Calculated properties

## Cd2In2O5 [R3m, No. 160], (11-20) surface, 3.5 Å film
r²SCAN+D3(BJ) results
ionization energy: 5.9 eV

## CdHg3Te4 [R3m, No. 160], (11-20) surface, 6.9 Å film
DFT-LDA results
ionization energy: 5.2 eV

## CdZn3Se2Te2 [P3m1, No. 156], (11-20) surface, 8.4 Å film
rMS-RPBEl results
ionization energy: 5.4 eV

## Ba2HfS2Se2 [I4/mmm, No. 139], (001) surface, 16.2 Å film
sX-LDA results
ionization energy: 5.2 eV

## HgZnTe2 [Pmn2_1, No. 31], (100) surface, 8.9 Å film
HISS+SOC results
ionization energy: 5.6 eV

## Rb2KTcO4 [I-4], (100) surface, 9.5 Å film
DFT (PBEsol) results
ionization energy: 2.9 eV

## PdSe6I2, As substituting for Se (site 2 of 3) in a sheet, 1 in 24
HSE06+D3(BJ) results
ionization energy: 6.2 eV

## AgBr3 [R-3m], (11-20) surface, 12.5 Å film
revTPSS results
ionization energy: 6.1 eV

## strontium orthosilicate [Fddd, No. 70], (010) surface, 12.7 Å film
r2SCAN meta-GGA results
ionization energy: 5.0 eV

## SrInAlTe4 [P4/nbm, No. 125], (100) surface, 4.1 Å film
r2SCAN meta-GGA results
ionization energy: 5.7 eV

## Li2BaSrSb2 [P-3m1], (11-20) surface, 9.7 Å film
DFT-LDA results
ionization energy: 3.6 eV

## Sn2Ge3C [Imm2, No. 44], (100) surface, 3.9 Å film
HISS results
ionization energy: 5.1 eV

## CaLa2HfO6 [P21/c], (010) surface, 9.0 Å film
HISS+SOC results
ionization energy: 6.7 eV

## InSb3Se6 [P2_1/m, No. 11], (010) surface, 4.1 Å film
N12 results
ionization energy: 4.8 eV

## Cs2AuH5 [I4mm, No. 107], (100) surface, 15.5 Å film
HSE06 hybrid DFT results
ionization energy: 3.6 eV

## InNbO4 [P2/c], (010) surface, 17.4 Å film
r2SCAN meta-GGA results
ionization energy: 7.3 eV

## Ba4SbBiO [I4mm], (100) surface, 5.2 Å film
r²SCAN+D4 results
ionization energy: 2.2 eV

## lanthanum lutetium oxide [P3m1, No. 156], (11-20) surface, 7.5 Å film
SCAN results
ionization energy: 4.3 eV

## In3Ga2P5 [Imm2, No. 44], (010) surface, 10.1 Å film
DFT-LDA results
ionization energy: 5.2 eV

## Sc2Zn2O5 [P-3m1, No. 164], (10-10) surface, 5.5 Å film
HISS results
ionization energy: 7.9 eV

## CdZn2S3 [Imm2, No. 44], (100) surface, 5.8 Å film
DFT (PBEsol) results
ionization energy: 5.9 eV

## InGa2Sb3 [Cmc2_1, No. 36], (110) surface, 13.0 Å film
DFT (PBEsol) results
ionization energy: 4.6 eV

## CdZn2O3 [I4/mmm, No. 139], (110) surface, 9.0 Å film
DFT (PBEsol) results
ionization energy: 5.0 eV

## TiTaO4 [P2/c], (001) surface, 10.0 Å film
PBEsol+U results
ionization energy: 5.0 eV